DFT results

At the GFN1-xTB (tight binding) level, titanium (space group P6/mmm) shows an energy relative to hcp of 151.8 meV atom⁻¹.